r2SCAN+rVV10 run on Sr6Sb2N (P21/c, No. 14) finished: NN Sr–N separation = 2.55 Å, NN Sr–Sb separation = 3.43 Å
r2SCAN+rVV10 run on PdSbSe3 (P21/m, No. 11) finished: absorptive part of the interband relative permittivity at 3 eV = 13, absorptive part of the interband relative permittivity at 5 eV = 6.5
DFT-r2SCAN run on CrIrAl5 (P4/mmm) finished: L* = 78, redness (a*) = 0.00, CIELAB b* = 5, C*ab = 5
DFT-HSE06 run on In2O3 (Pbca) finished: computed energy band gap = 2.6 eV; vs measured: In2O3 (bixbyite, Ia-3): band gap = 2.9 eV